Q: What does ωB97M-V//ωB97X-D3(BJ) give for the Br⁻ + Cl channel of DEA to gaseous BrCl (remark: not checked against measurements)?
A: The E$_{th}$ (thermochemical, 0 K) is -1.07 eV.

Q: What does harmonic transition-state theory on RPBE//rev-vdW-DF2 give for the elementary step IrF$_5$* → IrF$_4$* + F* on the Si-terminated (011) surface of IrSi (axes b < a < c)?
A: The log10(k$_f$/s⁻¹) at 200 °C is 11.7, the log10(k$_f$/s⁻¹) at 300 °C is 12.0, the log10(k$_f$/s⁻¹) at 400 °C is 12.1 and the base-10 logarithm of the per-site reverse rate constant in s⁻¹ at 300 °C and unit coverages is -5.2.

Task: estimate the PBEsol + Landauer transport result for Si in the Σ11 (332) symmetric grain boundary with a [1$\bar{1}$0] tilt axis in bcc Mo (substitutional (Mo replaced), solute loading 4.3 atoms per nm²) (remark: the same calculation in r2SCAN missed its lab check on pure metals' clean boundaries; the solute changed the boundary's structure; may not be converged).
Answer: solute-induced increase in specific grain boundary resistance 0.078 fΩ m², RA 0.963 fΩ m², mean electron reflectance 54.5 % and ballistic Landauer conductance per unit area 0.5663 ×10¹⁵ S/m²

Q: What does HSE06 on r2SCAN geometries give for an In atom (bonded to 6 O; 3.82 Å from the defect) at an O vacancy (charge 0; the missing O was bonded to 1 In and 2 Ga; nearest metals Ga at 1.6 Å, Ga at 1.8 Å, In at 2.3 Å, Zn at 2.9 Å and Zn at 3.0 Å) in amorphous InGaZnO$_4$ (a-InGaZnO$_4$) (remark: such values missed their lab check, which had only other elements; a learned potential made the glass)?
A: The quadrupole coupling constant C_Q of ¹¹⁵In is 179 MHz.

Task: estimate the DFT-r2SCAN result for aluminum-on-tungsten-site plus tungsten monovacancy pair in Al$_5$W [P6$_3$22] (remark: not checked against measurements; its lowest form is Al vacancy plus 2 × Al on W's site; uses lower magnetic states in which it wasn't relaxed).
Answer: in-plane migration volume ΔV$_m$ (basal plane) 4.9 Å³, Vineyard attempt frequency in the basal plane 950 THz and magnitude of the imaginary frequency at the saddle point for basal-plane migration 3.0 THz

Task: estimate the r2SCAN-D4//PBE0-D3(BJ) result for the gas-phase reaction CoCp(CO)(PEt3) → CoCp(PEt3) + CO (remark: this method missed its lab check; the functionals disagree widely).
Answer: bond dissociation enthalpy (BDE) at 298 K 211.5 kJ/mol

Task: estimate the r2SCAN + T-matrix and Boltzmann transport result for Mg on Sn's site in rutile SnO2 [P42/mnm] (charge -2, no free-carrier scattering, 1e20 defects/cm³) (remark: this method missed its lab check on dopants that give free carriers).
Answer: mean rate of pure mass-difference scattering of phonons by defects at 1.5 THz 0.45 ns⁻¹, mean rate of pure mass-difference scattering of phonons by defects at 2 THz 1.4 ns⁻¹, mean rate of pure mass-difference scattering of phonons by defects at 3 THz 7.8 ns⁻¹, mean rate of pure mass-difference scattering of phonons by defects at 4 THz 28 ns⁻¹, mean rate of pure mass-difference scattering of phonons by defects at 6 THz 60 ns⁻¹ and mean rate of pure mass-difference scattering of phonons by defects at 8 THz 39 ns⁻¹

Task: estimate the PBE0-D3(BJ) result for the gas-phase reaction ZrCl3(acac) → ZrCl2(acac) + Cl (acac: acetylacetonato) (remark: not checked against measurements).
Answer: bond dissociation enthalpy (BDE) at 298 K 395.9 kJ/mol and ΔrS(298 K, 1 bar) 121 J/(mol K)

Q: What does rev-vdW-DF2//r2SCAN+rVV10 give for the reaction Hf(NMe2)4 → C8H23HfN4* + H* (by C-H scission; Hf(NMe2)4 = tetrakis(dimethylamido)hafnium) at a full inhibitor layer of 1-hexyne (bound by BuCCH → C6H9* + ½ H2; 6.1 per nm²) on Cu (111), bare (cell footprint 1.48 nm²) (remark: not checked against measurements; a surface atom is drawn up, over an unknown barrier; from a constrained structure, not a true saddle)?
A: The E$_{TS}$ relative to the separated reactants is 4.31 eV and the surface reaction barrier starting from the adsorbed state is 4.71 eV.

Q: What does DD-RSH-CAM give for interstitial Au in alpha-quartz SiO2 [P3221] (remark: a lower state may be missing; spin-orbit coupling matters here, and is left out; less sure for a partly filled d or f shell; the carriers may be the host's own; a charge may not be stable; the host's gap may be too wide; this method missed its lab check)?
A: The triple donor level (+3/+2) above E$_v$ is 0.32 eV, the triple donor level (+3/+2) below E$_c$ is 10.60 eV, the double donor level (+2/+1) above E$_v$ is 2.53 eV and the double donor level (+2/+1) below E$_c$ is 8.40 eV.

Task: estimate the rev-vdW-DF2//r2SCAN+rVV10 result for the reaction Hf(py)* + 4 F* → Hf vacancy + HfF4(py)(g) (py = pyridine) at a top Hf atom (originally bonded to 5 F and 1 O) on amorphous HfO$_2$ surface with an F coverage of 6.7 nm⁻² (simulation cell with a 1.19 nm² cross-section parallel to the surface) (remark: not checked against measurements; a state may be metastable; one patch of a glass that a learned potential made; the surface is metastable, as it has a lower form).
Answer: E$_{des}$ of the etch product 3.42 eV

Task: estimate the RPBE ΔSCF on r2SCAN+rVV10 geometries result for a surface Ru atom (bonded to 9 Ru, and to N of the adsorbate; 1.2 Å below the adsorbate-free surface's top heavy atom) beside the adsorbed product of the step N2H4 → NHNH2* + H* (N2H4 dissociates at a bond to H) on Ru(0001) slab with an ordered (2×2) overlayer of O adatoms in threefold hcp positions (¼ monolayer) (areal coverage of 0.99 per square nanometer) (remark: the product may have lower forms).
Answer: Ru 3d5/2 core-level binding energy relative to E$_F$ (calibrated against one experimental peak) 279.69 eV and Ru 3d5/2 core-level shift with respect to the substrate line -0.31 eV

Task: estimate the LAK on r2SCAN geometries result for an O atom (neighbours Ga at 1.92 Å (which has 3 O), Zn at 2.01 Å (5 O), Zn at 2.07 Å (4 O), In at 2.26 Å (6 O); 3.02 Å from the defect) at an O vacancy holding one H (charge 0; as H on metal; the missing O was bonded to 1 In, 1 Ga and 1 Zn; nearest metals Zn at 1.8 Å, Ga at 1.8 Å, In at 2.5 Å, Ga at 3.1 Å and Zn at 3.2 Å) in amorphous oxide with a metal composition of In:Ga:Zn = 1:3:2 (remark: not checked against measurements; a learned potential made the glass; this form is never the stable one in HSE06).
Answer: isotropic ¹⁷O hyperfine constant a$_{iso}$ -60.8 MHz, ¹⁷O hyperfine tensor eigenvalue closest to zero -50.7 MHz, ¹⁷O hyperfine tensor eigenvalue of second-largest magnitude -50.8 MHz and principal ¹⁷O hyperfine coupling constant of largest magnitude -80.9 MHz

Q: What does DFT-r2SCAN give for vacant O site in amorphous Ga$_2$O$_3$ (structure 8, 180 atoms per cell, E$_F$ = E$_C$, μ = ½E(O$_2$)) (remark: a learned potential made the glass; not checked against measurements)?
A: The E$_{form}$ (q = +2, most stable site) is 3.79 eV and the E$_{form}$ (q = 0, most stable site) is 2.92 eV.

Task: estimate the DFT-HSE06 result for the Zr self-interstitial ($\mathrm{Zr_{i}}$) in baddeleyite (ZrO$_2$) (global-minimum configuration found for each charge state) (remark: a doubtful state; not checked against measurements).
Answer: E$_f$(strained) − E$_f$(unstrained) for q = +4 at E$_F$ = E$_{VBM}$, hydrostatic ΔV/V$_0$ = -1.5% 376 meV, E$_f$(strained) − E$_f$(unstrained) for q = +4 at E$_F$ = E$_{VBM}$, hydrostatic ΔV/V$_0$ = +1.5% -462 meV, ΔE$_{form}$ (-2% biaxial strain, (001) plane, q = +4, E$_F$ at VBM) 175 meV, ΔE$_{form}$ (+2% biaxial strain, (001) plane, q = +4, E$_F$ at VBM) -491 meV, strain-induced shift in formation energy for charge state q = +4 with E$_F$ at the valence band maximum, uniaxial stress along [100], ε = -1% 15 meV and strain-induced shift in formation energy for charge state q = +4 with E$_F$ at the valence band maximum, uniaxial stress along [100], ε = +1% -33 meV

Q: What does rev-vdW-DF2 give for the reaction Ti(N(CH3)2)(Cp)* → Ti(N(CH3)2)* + (Cp)* on Si-terminated C49-TiSi2(021) (axes a < c < b) (remark: this method missed its lab check)?
A: The energy barrier for the surface reaction from the adsorbed initial state is 1.49 eV.

Task: estimate the DFT-r2SCAN result for polar orthorhombic (Pca21) Hf$_{0.5}$Zr$_{0.5}$O$_2$ with Ti on 6.25% of the cation sites (zero stress, single Hf$_{15}$Zr$_{15}$Ti$_2$O$_{64}$ SQS, single domain, axis 1 ∥ long axis, axis 3 ∥ P (fluorite reference)) (remark: not checked against measurements).
Answer: elastic modulus C11 295 GPa, elastic modulus C22 381 GPa, elastic modulus C33 377 GPa, elastic modulus C23 113 GPa, elastic modulus C13 70 GPa and elastic modulus C12 103 GPa

Q: What does HSE06-D3(BJ)//r2SCAN+rVV10 with a ωB97M-V cluster correction give for the reaction Br* + H* → HBr(g) (recombinative desorption) at two bonded surface atoms (Si-Br and Si-H) on Si(110) surface with all other surface sites capped by H (cell cross-section 1.25 nm² parallel to the surface) (remark: not checked against measurements)?
A: The energy change of reaction, final state = separated products is 3.22 eV, the surface reaction energy excluding product desorption is 3.06 eV and the E$_{des}$ of the gaseous product is 0.16 eV.

Q: What does r2SCAN on HSE06 geometries give for a vacancy of B next to a vacancy of N in BN [F-43m] (charge +2, spin 1, about C3v symmetry, nucleus: N with 3 B at 1.52 to 1.53 Å, with the most spin, mean of 3 alike) (remark: in a test radical the isotropic part was over 25% off the all-electron value)?
A: The ¹⁴N isotropic hyperfine coupling constant is 31.6 MHz and the dipolar hyperfine coupling T of ¹⁴N (A∥ = A$_{iso}$ + 2T) is 14.2 MHz.

Task: estimate the r2SCAN on HSE06 geometries result for Si-site Al complexed with the C self-interstitial ($\mathrm{Al_{Si}}$–$\mathrm{C_{i}}$) in 4H-SiC [P6$_3$mc] (4H polytype, charge 0, spin 1/2, on the quasi-cubic site of Si, about Cs symmetry, nucleus: Si with 4 C at 1.85 to 1.90 Å, 4.54 Å from the atom with the most spin, mean of 2 alike) (remark: rough, as it's sensitive to the k-mesh; the isotropic part lacks core polarization).
Answer: ²⁹Si isotropic hyperfine coupling constant -14.2 MHz and ²⁹Si anisotropic HFCC A$_{aniso}$ (A∥ = A$_{iso}$ + 2A_aniso) -0.97 MHz

Q: What does r2SCAN ΔSCF on HSE06 geometries give for an O atom (bonded to 3 Al at 1.80 to 1.96 Å; 2.7 Å from the defect's centre; 2.6 Å into the amorphous Al2O3 from the interface) at an O vacancy (charge +2; 3.3 Å into the amorphous Al2O3 from the interface) in a stack of Al$_2$O$_3$ on In$_{0.5}$Ga$_{0.5}$As(001) (cation-term.) (remark: atoms' shifts narrowly missed their lab check; one small model of the interface; the alloy is an ordered stand-in)?
A: The oxygen 1s binding energy minus its average over the interior of the amorphous Al$_2$O$_3$ lacking the defect is 0.18 eV.

Task: estimate the DFT (LDA) result for perovskite-type BaTiO$_3$ with 1 Ti atom and 2 O atoms removed from a cell of 8 formula units (minimum-energy configuration among those examined, at zero applied stress) (remark: not checked against measurements).
Answer: energy relative to 0.875 perovskite BaTiO3 + 0.125 rock-salt BaO 273.9 meV per formula unit

Q: What does ωB97M-V without VV10//ωB97X-D3(BJ) give for gaseous Mg(OEt)2 (name: diethoxomagnesium) (remark: not checked against measurements)?
A: The isotropic static electronic polarizability is 12.1 Å³.

Q: What does r2SCAN+rVV10 give for polar orthorhombic (Pca21) Hf$_{0.5}$Zr$_{0.5}$O$_2$ with Ge on 6.25% of the cation sites (lattice-matched to the polar phase's (001) plane under -1% biaxial strain, own minimum-energy orientation, cation disorder from a single Hf$_{15}$Zr$_{15}$Ge$_2$O$_{64}$ SQS)?
A: The ECN of O is 3.3 and the mean bond length of oxygen atoms is 2.106 Å.